Calculated properties

Task: estimate the DFT-r2SCAN result for a Sb-on-N substitution in aluminum nitride (AlN) (charge 0, atom: N with 5 Al at 1.93 to 2.40 Å, 4.8 Å from the defect).
Answer: Bader charge of N (ground state) -2.42 e and change in the Bader charge of N (from the perfect crystal) -0.02 e

Task: estimate the r2SCAN+rVV10 result for the etch step Br2(g) → Br (on 1 Ge) + Br (on 1 Si) (Br2 breaking its Br-Br bond) on bare Si0.5Ge0.5(100), with buckled dimers (p(2×2)) (1.22 nm² slab model) (remark: not checked against measurements; no saddle was found; one random arrangement of the alloy).
Answer: activation barrier (from the start of the path) 0.00 eV

Task: estimate the DFT-HSE06 result for MoNiP [P6̄2m] (r2SCAN lattice parameters and atomic positions).
Answer: product ρλ of resistivity and mean free path (constant mean free path, along a) 16.3 ×10⁻¹⁶ Ω m², product ρλ of resistivity and mean free path (constant mean free path, along c) 18.0 ×10⁻¹⁶ Ω m² and product ρλ of resistivity and mean free path (constant mean free path, from the conductivity's mean over directions) 16.8 ×10⁻¹⁶ Ω m²

Task: estimate the DFT-r2SCAN result for an In atom (bonded to 6 O; 3.62 Å from the defect) at interstitial H (charge -1; as H on metal; nearest metals Zn at 1.7 Å, Ga at 1.7 Å, Zn at 2.9 Å, Zn at 3.0 Å and In at 3.3 Å) in amorphous 1:1:2 indium-gallium-zinc oxide (remark: such values missed their lab check, which had only other elements; a learned potential made the glass; usually not the lowest form at this charge; includes a lasting rearrangement of the glass).
Answer: quadrupole coupling C_Q of ¹¹⁵In -179 MHz and field-gradient asymmetry η 0.81